Computed values

- orthorhombic LaYAl₂O₆ [#31]: r²SCAN with the gap of HSE06, with independent particles largest principal value of the long-wavelength refractive index n∞ 1.97, Wemple–DiDomenico oscillator energy 11.4 eV
- rhombohedral AlSi₄C₄N [#160]: r²SCAN with the gap of HSE06, with independent particles largest principal value of the long-wavelength refractive index n∞ 2.43, Wemple–DiDomenico oscillator energy 8.5 eV
- C-type Lu₂O₃, gap: G0W0: r²SCAN with the gap of G0W0 from r²SCAN, with independent particles largest principal value of the long-wavelength refractive index n∞ 1.90, Wemple–DiDomenico oscillator energy 11.6 eV
- tetragonal Be₇C₂N₂ [#115]: r²SCAN with the gap of HSE06, with independent particles largest principal value of the long-wavelength refractive index n∞ 2.29, Wemple–DiDomenico oscillator energy 9.5 eV
- orthorhombic GaAl₂BO₆ [#33]: r²SCAN with the gap of HSE06, with independent particles largest principal value of the long-wavelength refractive index n∞ 1.75, Wemple–DiDomenico oscillator energy 14.1 eV
- cubic BeThO₃ [#221]: r²SCAN with the gap of HSE06, with independent particles largest principal value of the long-wavelength refractive index n∞ 2.23, Wemple–DiDomenico oscillator energy 9.5 eV
- tetragonal Be₂Si₃CN₄ [#115]: r²SCAN with the gap of HSE06, with independent particles largest principal value of the long-wavelength refractive index n∞ 2.14, Wemple–DiDomenico oscillator energy 10.4 eV
- monoclinic LaB₃O₆ [#9]: r²SCAN with the gap of HSE06, with independent particles largest principal value of the long-wavelength refractive index n∞ 1.80, Wemple–DiDomenico oscillator energy 13.2 eV
- monoclinic GaAlB₂O₆ [#15]: r²SCAN with the gap of HSE06, with independent particles largest principal value of the long-wavelength refractive index n∞ 1.78, Wemple–DiDomenico oscillator energy 14.7 eV